- Al4Mo2Zr(101) surface (I4/mmm): the study of adsorption in HSE06+D4 (starting from r2SCAN's structures) chlorine adsorption energy E_ads at the HSE06-D4 level -1.62 eV
- Nb2Ti2C3(10-17) surface (R-3m): the study of adsorption in HSE06+D4 (starting from r2SCAN's structures) chlorine adsorption energy E_ads at the HSE06-D4 level -3.14 eV
- Mo2C(121) surface (Pbcn): the study of adsorption in HSE06+D4 (starting from r2SCAN's structures) chlorine adsorption energy E_ads at the HSE06-D4 level -2.38 eV